DFT results

hybrid DFT (HSE06) run on hafnium oxide (Pca21), F–F complex (FO–FO), charge -1, spin 1/2, on the O site with 3 Hf at a mean 2.10 Å and the O site with 4 Hf at a mean 2.18 Å, about C1 symmetry, nucleus: O with 3 Hf at 2.02 to 2.18 Å, 2.18 Å from the atom with the most spin (remark: this charge is never the stable one; the electron may be partly the host's own) finished: atomic p spin population ρp (PAW sphere) = 0.014 electrons